First-principles data

Compound  Space group  Case  Functional  Remark  Result  expt.
Rh (rhodium)  Fm-3m  -  r2SCAN meta-GGA  -  electronic density of states near the Fermi level (within about 0.2 eV) 1.282 states/eV per atom; average band velocity magnitude at E_F 6.242 10⁵ m/s  -
rutile-type iridium oxide  -  (001) biaxial strain, ε = -0.75%  vdW-DF-C09  -  electronic density of states near the Fermi level (within about 0.2 eV) 0.464 states/eV per atom; energy relative to the unstrained structure 1.805 meV/atom; average in-plane stress (tensile positive) -3.809 GPa  -
TiVMnRu  P4mm  -  RPBE  -  electronic density of states near the Fermi level (within about 0.2 eV) 0.299 states/eV per atom; average band velocity magnitude at E_F 4.118 10⁵ m/s  -
AgAsSe2  R-3m  -  GGA-PBEsol  -  electronic density of states near the Fermi level (within about 0.2 eV) 0.155 states/eV per atom; average band velocity magnitude at E_F 5.098 10⁵ m/s  -
ordered TaSi0.5Ge0.5  Pmm2  +0.5% [010] uniaxial strain  GGA-PBEsol  -  electronic density of states near the Fermi level (within about 0.2 eV) 0.358 states/eV per atom; average band velocity magnitude at E_F 6.990 10⁵ m/s; energy relative to the unstrained structure 0.223 meV/atom; σ_uniaxial (tensile > 0) 0.895 GPa  -
CdTiBi2  R-3m  -  DFT-LDA  -  electronic density of states near the Fermi level (within about 0.2 eV) 0.733 states/eV per atom; average band velocity magnitude at E_F 4.863 10⁵ m/s  -
Ba2CdGeO5  Pmm2  at 3 GPa  revPBE  -  electronic density of states near the Fermi level (within about 0.2 eV) 0.167 states/eV per atom  -
Ba2ZrRuO6  Fm-3m  (001)-plane biaxial strain: -3%, cell clamped out of plane  GGA-PBEsol  -  electronic density of states near the Fermi level (within about 0.2 eV) 0.257 states/eV per atom; spin polarization near the Fermi level -84.82 %; largest on-site spin moment 1.034 μB  -
γ-iron  -  -  GGA-PBE  not the ground state  electronic density of states near the Fermi level (within about 0.2 eV) 1.571 states/eV per atom; average band velocity magnitude at E_F 3.673 10⁵ m/s; spin polarization near the Fermi level 16.05 %; largest on-site spin moment 1.072 μB; Voigt–Reuss–Hill shear modulus 141.0 GPa; E_Hill 346.1 GPa  ordered moment 0.7 μB (fcc, for Fe, metastable fcc phase), Young's modulus 120 GPa (austenite (fcc), 1185 K, dynamic technique); Fe (Im-3m): shear modulus 81.6 GPa (293 K)
ordered IrGe0.5Si0.5  Pmn21  -3% [100] uniaxial strain  GGA-PBEsol  -  electronic density of states near the Fermi level (within about 0.2 eV) 0.417 states/eV per atom; energy relative to the unstrained structure 2.667 meV/atom; σ_uniaxial (tensile > 0) -2.094 GPa  -
CoNiAl2  P4/mmm  -  SCAN  -  electronic density of states near the Fermi level (within about 0.2 eV) 0.352 states/eV per atom; average band velocity magnitude at E_F 6.528 10⁵ m/s; spin polarization near the Fermi level 16.00 %; largest on-site spin moment 0.811 μB  -
CoPdSi2  P21  at the lattice parameters of CoNiSi2  GGA-PBE  -  electronic density of states near the Fermi level (within about 0.2 eV) 0.371 states/eV per atom  -
CdI2-type iron(II) bromide  -  -  rev-vdW-DF2  -  electronic density of states near the Fermi level (within about 0.2 eV) 0.957 states/eV per atom; average band velocity magnitude at E_F 1.200 10⁵ m/s; spin polarization near the Fermi level -100 %; largest on-site spin moment 3.452 μB  ordered moment 4.4 μB (CdI2 type, for Fe, extrapolated to 0 K)
AlBNSb  P3m1  -  r2SCAN+rVV10  doubtful  electronic density of states near the Fermi level (within about 0.2 eV) 0.191 states/eV per atom  -
ordered W0.5Mo0.5N  P63/mmc  -  GGA-PBE  -  electronic density of states near the Fermi level (within about 0.2 eV) 0.359 states/eV per atom  -
Zr2CB  P4/mmm  -  GGA-PBEsol  -  electronic density of states near the Fermi level (within about 0.2 eV) 0.352 states/eV per atom; average band velocity magnitude at E_F 6.844 10⁵ m/s; Voigt–Reuss–Hill shear modulus 126.1 GPa; E_Hill 312.5 GPa; second-order elastic constant C11 356.0 GPa; second-order elastic constant C12 155.1 GPa  -
Zr2SnO3  P-6m2  at the lattice parameters of Zr2GeO3  GGA-PBEsol  -  electronic density of states near the Fermi level (within about 0.2 eV) 0.446 states/eV per atom  -
CuSbSe2  P3m1  -  DFT-LDA  -  electronic density of states near the Fermi level (within about 0.2 eV) 0.495 states/eV per atom; average band velocity magnitude at E_F 3.996 10⁵ m/s  -
L12 TaIr3  -  -  MS2  -  electronic density of states near the Fermi level (within about 0.2 eV) 0.327 states/eV per atom; average band velocity magnitude at E_F 6.387 10⁵ m/s  -
ScGe2InTe5  P3m1  under 1 GPa pressure  rSCAN  -  electronic density of states near the Fermi level (within about 0.2 eV) 0.377 states/eV per atom  -
Li2PbSnS5  P3m1  -  rev-vdW-DF2  -  electronic density of states near the Fermi level (within about 0.2 eV) 0.272 states/eV per atom  -
AuBiSe2  R-3m  -  revPBE+D3(BJ)  -  electronic density of states near the Fermi level (within about 0.2 eV) 0.260 states/eV per atom; average band velocity magnitude at E_F 7.169 10⁵ m/s  -
PbCaNb2O6  P4/mmm  -  optB86b-vdW  -  electronic density of states near the Fermi level (within about 0.2 eV) 0.308 states/eV per atom  -
V3B4  Immm  +0.8% biaxial strain in the (001) plane  GGA-PBEsol  -  electronic density of states near the Fermi level (within about 0.2 eV) 0.418 states/eV per atom; energy relative to the unstrained structure 2.148 meV/atom; average in-plane stress (tensile positive) 5.326 GPa  -
Hf2ZrNbN4  Cmmm  -  GGA-PBEsol  -  electronic density of states near the Fermi level (within about 0.2 eV) 0.362 states/eV per atom  -
CSi5  I-4m2  -  GGA-PBEsol  -  electronic density of states near the Fermi level (within about 0.2 eV) 0.065 states/eV per atom  -
WNbSe3Te  P3m1  -  LDA (VWN)  -  electronic density of states near the Fermi level (within about 0.2 eV) 0.514 states/eV per atom  -
Pt3Cu  Pmmm  at 10 GPa  GGA-PBE  -  electronic density of states near the Fermi level (within about 0.2 eV) 1.334 states/eV per atom  -
V6AlSb  Pm-3  +1.5% biaxial strain in the (111) plane  GGA-PBE  -  electronic density of states near the Fermi level (within about 0.2 eV) 1.462 states/eV per atom; energy relative to the unstrained structure 1.670 meV/atom; average in-plane stress (tensile positive) 1.958 GPa  -
InAlB2Sb4  Cm  -3% biaxial strain in the (001) plane  GGA-PBEsol  -  electronic density of states near the Fermi level (within about 0.2 eV) 0.153 states/eV per atom; average in-plane stress (tensile positive) -3.775 GPa  -
MoGeC2  P3m1  -  GGA-PBE  -  electronic density of states near the Fermi level (within about 0.2 eV) 0.427 states/eV per atom  -
β-tungsten monoboride  -  +1.5% [001] uniaxial strain  rev-vdW-DF2  -  electronic density of states near the Fermi level (within about 0.2 eV) 0.393 states/eV per atom; average band velocity magnitude at E_F 6.696 10⁵ m/s  -